{"compound": "pyridine adsorbed on bare Si(100), with buckled dimers (p(2×2))", "system": "adsorbed as the whole molecule, 0.85 per square nanometre", "method": "HSE06-D3//r²SCAN+rVV10", "remark": "the same calculation in r2SCAN+rVV10 missed its lab check", "adsorption energy, negative when adsorption is favourable [eV]": -2.04}
{"compound": "H2 on Si-terminated CoSi2(111)", "method": "rev-vdW-DF2", "remark": "this method missed its lab check", "surface binding energy of the adsorbate, E_b (negative if bound) [eV]": -0.05}
{"compound": "AlCl3 adsorbed on hydroxylated α-Al2O3(1-102), with 4.1 terminal OH and 4.1 bridging OH per nm²", "system": "adsorbed as the whole molecule, 0.82 per square nanometre", "method": "RPBE-D3//r²SCAN+rVV10", "remark": "not checked against measurements; partly dissociated, with a bond stretched by over 18%; counts from the monomer, though the vapour can be largely dimers; a bond of the surface opens", "adsorption energy, negative when adsorption is favourable [eV]": -2.83}
{"compound": "SiCl2I2 adsorbed on Si-terminated Mo3Si(110)", "method": "RPBE//rev-vdW-DF2", "remark": "the same calculation in rev-vdW-DF2 missed its lab check", "surface binding energy of the adsorbate, E_b (negative if bound) [eV]": -0.61, "E_f (vs. HCl(g), SiH4(g), HI(g), H2(g)) [eV]": -3.10}
{"compound": "HF on unpassivated, bare Ir(111)", "system": "adsorbed as the whole molecule, 0.98 per square nanometre", "method": "RPA@PBEsol//r²SCAN+rVV10", "remark": "not checked against measurements", "adsorption energy, negative when adsorption is favourable [eV]": -0.02}
{"compound": "HF adsorbed on hydroxylated monoclinic HfO2(-111), with 2.3 terminal OH and 2.3 bridging OH per nm²", "system": "coverage 0.76 per nm², intact", "method": "RPA+rSE@PBEsol//r²SCAN+rVV10", "remark": "not checked against measurements; at best metastable, as a reacted form is lower in r2SCAN+rVV10", "adsorption energy, negative when adsorption is favourable [eV]": -0.71}
{"compound": "EtCOOH adsorbed on bare monoclinic WO3(001)", "system": "adsorbed as the whole molecule, 0.92 per square nanometre", "method": "rev-vdW-DF2//r²SCAN+rVV10", "adsorption energy, negative when adsorption is favourable [eV]": -1.29}
{"compound": "HfCp2Me2 adsorbed on bare W(110)", "system": "coverage 0.88 per nm², intact", "method": "r²SCAN+rVV10", "remark": "this method missed its lab check; partly dissociated, with a bond stretched by over 18%; at best metastable, as a reacted form is lower in r2SCAN+rVV10", "adsorption energy, negative when adsorption is favourable [eV]": -2.72}
{"compound": "C2H2 adsorbed on Si/Ti-terminated Ti5Si3(0001)", "method": "RPBE//rev-vdW-DF2", "remark": "the same calculation in rev-vdW-DF2 missed its lab check; its magnetic state may differ from rev-vdW-DF2's; the program warned about an electronic state", "surface binding energy of the adsorbate, E_b (negative if bound) [eV]": -3.49, "reaction energy of formation from gaseous CH4 and gaseous H2 [eV]": 1.04}
{"compound": "Cl2 adsorbed on bare α-quartz SiO2(0001) with siloxane-bridge termination", "system": "adsorbed as the whole molecule, 0.70 per square nanometre", "method": "ωB97M-V//r²SCAN+rVV10", "remark": "not checked against measurements", "adsorption energy, negative when adsorption is favourable [eV]": -0.21}
{"compound": "BuPO3H2 adsorbed on Si0.5Ge0.5(100)-(2×1), with one H on each dimer atom", "system": "adsorbed as the whole molecule, 0.41 per square nanometre", "method": "ωB97M-V//r²SCAN+rVV10", "remark": "not checked against measurements; one random arrangement of the alloy; at best metastable, as a reacted form is lower in r2SCAN+rVV10", "adsorption energy, negative when adsorption is favourable [eV]": -0.81}
{"compound": "GeH4 on defective single-layer MoS2 (unsupported), with 1 in 16 S sites of the top S layer vacant", "system": "adsorbed as the whole molecule, 0.72 per square nanometre", "method": "r²SCAN+rVV10", "remark": "not checked against measurements", "adsorption energy, negative when adsorption is favourable [eV]": -0.22}